compound; space group; system; functional; electron affinity (EA) [eV]; expt.
boron nitride (BN); Fmm2, #42; two-dimensional (2D) nanosheet, 1L; HSE06@PBE; 1.0; BN (cubic, F-43m): electron affinity -0.3 eV